r²SCAN+U run on CrO(SO4) in C2/c finished: E_form = -1.69 eV per atom
DFT-r2SCAN run on ThIr3B2 in P6/mmm finished: E_form = -0.75 eV per atom
r²SCAN+U run on BiMn2O2(PO4) in Cmcm finished: E_form = -2.15 eV per atom
DFT-r2SCAN run on Sr2Sn in Pnma finished: E_form = -0.75 eV per atom